Calculated properties

| Crystal | Space group | Theory | ε$_{1}$ at 633 nm | Imaginary relative permittivity (2nk) at 633 nm |
|---|---|---|---|---|
| Y-Pt-Zn-Al compound YPt$_{2}$ZnAl | No. 119 | r²SCAN | -11 | 12 |
| Y$_{8}$C$_{3}$Se$_{3}$S | No. 166 | r²SCAN | 6.7 | 8.3 |
| Mg-Ag-In compound MgAgIn$_{2}$ | No. 139 | r²SCAN | -32 | 19 |
| Nb-Cu-Sn compound Nb$_{5}$CuSn$_{3}$ | No. 193 | r²SCAN | 2.0 | 20 |
| Y$_{6}$PdSe$_{3}$S$_{2}$ | No. 12 | r²SCAN | -4.3 | 6.0 |
| Mg-Ti-Pd compound MgTiPd$_{6}$ | No. 123 | r²SCAN | -4.4 | 43 |
| iron germanide Fe$_{2}$Ge | No. 139 | r²SCAN | -3.4 | 16 |
| LaGa2Al2 | I4/mmm | r²SCAN | -5.0 | 26 |